Computed values

Compound  Symmetry  Case  Method  Remark  Result
MoW$_2$NbS$_8$  P1  Cr on the W site (site 1 of 2), 1/6 substitution  r²SCAN+D3(BJ)  -  ΔE$_{sub}$ 0.9 eV
Nb4W2Mo3  P-3m1  (11-20) surface, 6.8 Å film  HSE06  doubtful: it includes the strain energy of another functional's geometry  specific surface energy 3.1 J/m2
(11$\bar{2}$0) Zn$_3$HgS$_4$ surface  P3m1  5.8 Å thick layer  HSE06  -  computed lowest direct bandgap 3.086 eV
Hf3TaS2Te3Se3  Pm  -  r²SCAN+D3(BJ)  -  bulk modulus B 31 GPa
barium disilicide (BaSi$_2$)  R$\bar{3}$m  La on the Ba site, 1/8 substitution  PBEsol  doubtful  density of states N(E) averaged over approximately E$_F$ ± 0.4 eV 0.339 states/eV per atom
(11$\bar{2}$0) Ta$_2$CN surface  P3m1  6.5 Å thick layer  LDA  doubtful: it includes the strain energy of another functional's geometry  specific surface energy 2.0 J/m2
Mg3ZnW4N8  C2/m  -  GW (G0W0@r²SCAN)  -  computed band gap 1.3 eV
(110) SnRu surface  Pm$\bar{3}$m  9.0 Å thick layer  PBEsol  doubtful  work function φ 4.7 eV
CrIr3  Pm-3m  (111) surface, 4.4 Å film  HSE06  -  net spin moment 0.5 μ_B/atom
(11$\bar{2}$0) CuSrP surface  P$\bar{6}$m2  18.2 Å thick layer  PBEsol  -  density of states N(E) averaged over approximately E$_F$ ± 0.2 eV 0.164 states/eV per atom
Nb$_2$Zr$_2$CN  P4mm  neutral Zr vacancy (next to 1 N), supercell size: 24 atoms  BEEF-vdW  -  density of states N(E) averaged over approximately E$_F$ ± 0.4 eV 0.777 states/eV per atom
Al$_3$PdLa$_3$Si$_2$  P31m  neutral Al antisite on the Si site, 27-atom supercell, referenced to the pure elements  PBEsol  -  defect formation enthalpy ΔH$_f$ 0.8 eV
AlCl3  -  Zn dopant on an Al site in a sheet, 1-in-8 replacement  PBEsol  -  ΔE$_{sub}$ 3.9 eV
(100) AlGa$_2$As$_3$ surface  C2  6.0 Å thick layer  PBEsol+D3  -  CBM depth below vacuum 4.8 eV
La5Ru2Ga  Fmmm  Lu substituting for La (site 1 of 3), 1 in 20  PBEsol  -  cell length a 11.01 Å; lattice constant b 11.02 Å; lattice parameter c 13.74 Å; average nearest-neighbor distance at the 4-coordinate dopant site 2.997 Å; relative change in mean atomic volume -0.422 %
AlPt$_3$Mg$_2$  Cmmm  Cu on the Mg site (site 3 of 3), 1/12 substitution  r²SCAN+D3(BJ)  doubtful: it includes the strain energy of another functional's geometry  ΔE$_{sub}$ 1.1 eV
Ir$_4$La$_3$P$_4$  Immm  neutral N at an interstitial site, 33-atom supercell, referenced to the pure elements  MACE-MPA-0 (machine-learned potential)  -  defect formation enthalpy ΔH$_f$ 0.6 eV
Pb6SSeTe4  P1  In substituting for Pb (next to 2 S and 4 Te), 1 in 18  r²SCAN+rVV10  -  ΔE$_{sub}$ 0.5 eV
(100) Mn$_2$LuGe$_2$ surface  I4/mmm  3.8 Å thick layer  PBEsol  -  net spin moment 1.1 μ_B/atom
(11$\bar{2}$0) Zn$_2$CaSrSi$_2$ surface  P$\bar{3}$m1  10.5 Å thick layer  r2SCAN  -  specific surface energy 1.1 J/m2
InAg$_2$  -  (101)-oriented slab, ~8 Å thick ({610} of the parent cubic lattice), outermost In replaced by Bi  PBEsol  -  density of states N(E) averaged over approximately E$_F$ ± 0.2 eV 0.368 states/eV per atom
La4H3FCl8  Imm2  -  r²SCAN+D3(BJ)  -  computed band gap 4.5 eV
(010) AgNa$_2$Cl$_3$ surface  Immm  11.1 Å thick layer  PBEsol  -  CBM depth below vacuum 2.8 eV
RuV$_3$  Fm$\bar{3}$m  -  HSE06  doubtful: it includes the strain energy of another functional's geometry  ΔE$_f$ -0.4 eV/atom